Calculated properties

We ran optB88-vdW//rev-vdW-DF2 on an adlayer of acac on Si-terminated PtSi(011) (axes b < a < c) (1.58 nm² cell, acac: acetylacetonate) (remark: not checked against measurements; the program warned about an electronic state) and found that its Ē_f per adsorbate (θ = 2.5 nm⁻², zero of energy: CH4(g), H2O(g), H2(g)) is 3.15 eV.
We ran RPBE//rev-vdW-DF2 on atomic F adlayer on Al/Co-terminated CoAl(110) (0.91 nm² of surface per periodic cell) (remark: not checked against measurements) and found that its average formation energy per adsorbate with respect to F2 gas, 1.1 adsorbates/nm² is -3.21 eV, its average formation energy per adsorbate with respect to F2 gas, 4.4 adsorbates/nm² is -3.35 eV and its average formation energy per adsorbate with respect to F2 gas, 8.8 adsorbates/nm² is -3.33 eV.
When an adlayer of TaCp on N-terminated ε-TaN(10-11) (1.96 nm² of surface per periodic cell) is calculated with RPBE//rev-vdW-DF2 (remark: not checked against measurements; a forced packing, past saturation), the E_f per adsorbate at 4.6 nm⁻² (average, referenced to Ta(s), CH4(g) and H2(g)) is 6.56 eV and the E_f per adsorbate at 5.1 nm⁻² (average, referenced to Ta(s), CH4(g) and H2(g)) is 7.04 eV.
We ran rev-vdW-DF2 on atomic Br adlayer on Si-terminated Mo5Si3(110) (1.01 nm² of surface per periodic cell) (remark: not checked against measurements; the surface itself rearranges; at best metastable in rev-vdW-DF2) and found that its average formation energy per adsorbate with respect to Br2 gas, 10.9 adsorbates/nm² is -1.06 eV.